Calculated properties

Substitutional Ga on the Al site (next to 2 Co and 6 Fe) in FeCoAl2 in Pmma (1 in 16) was studied in vdW-DF2, where its density of states N(E) averaged over approximately EF ± 0.4 eV equals 0.711 states/eV per atom and its near-EF spin polarization equals -26.84 %.
The (101) surface of Mg5Pt3 in I4/mcm (11.7 Å film) was studied in HSE06, where its E_vac − EF equals 3.65 eV.
Within HSE06, a neutral interstitial H atom in NiCu3 in I4/mmm (32-atom cell) is found to have a density of states N(E) averaged over approximately EF ± 0.4 eV of 0.268 states/eV per atom.
the AuNiBi2(10-10) surface in P-3m1 (3.8 Å film) was studied in PBEsol+DMFT, where its max. long-lived d moment (PM state) equals 0.149 μB, its instantaneous d-shell moment (maximum over sites) equals 0.946 μB and its mass enhancement m*/m equals 1.337.
the Sc4GeS3(100) surface in I4/mmm (5.2 Å film) was studied in HSE06 (remark: doubtful), where its density of states N(E) averaged over approximately EF ± 0.2 eV equals 0.320 states/eV per atom.
the Ga3AlP3Sb(11-20) surface in R3m (6.0 Å film) was studied in HSE06, where its electron affinity χ equals 4.72 eV.
A neutral S vacancy in antifluorite Li2S in Fm-3m (48-atom cell, S-rich) was studied in LDA (remark: doubtful: it includes the strain energy of another functional's geometry), where its formation energy equals 4.91 eV.
La2AgF8 in C2/m was studied in PBEsol, where its density of states N(E) averaged over approximately EF ± 0.4 eV equals 0.245 states/eV per atom.
Ba2MgGa7 in P-4m2 was studied in r²SCAN, where its lattice constant a equals 4.549 Å and its c-axis lattice parameter equals 11.09 Å.
BaRhPd2Ga4 in R-3m was studied in PBEsol (remark: without LO-TO splitting), where its top zone-centre optical mode equals 199 cm-1.
Substitutional Fe on the Ni site (site 1 of 3) in CoNi7 in P-6m2 (1 in 21) was studied in r²SCAN, where its density of states N(E) averaged over approximately EF ± 0.4 eV equals 1.192 states/eV per atom, its near-EF spin polarization equals -77.02 %, its total magnetic moment per cell equals 23.44 μB and its highest spin magnetic moment among all atomic sites equals 3.156 μB.
Within HISS, a sheet of VTe2H in R3m (3 layers) is found to have an effective mass of electrons of 0.48 mₑ.
Within MACE-MPA-0 (machine-learned potential), NbCrPt14 in P-1 is found to have an aggregate shear-wave velocity VS of 1.972 km/s and a Debye characteristic temperature from elastic data of 264.5 K.
Sc4FeCo3 in I4/mmm was studied in PBEsol, where its density of states N(E) averaged over approximately EF ± 0.4 eV equals 0.796 states/eV per atom.
Within r²SCAN, La2Pt3AgGe4 in C222 is found to have a lattice constant a of 6.255 Å, a b of 6.259 Å and a c-axis lattice parameter of 10.11 Å.
The (110) surface of HfRhCuZn in F-43m (6.6 Å film) was studied in PBEsol, where its density of states N(E) averaged over approximately EF ± 0.2 eV equals 0.659 states/eV per atom.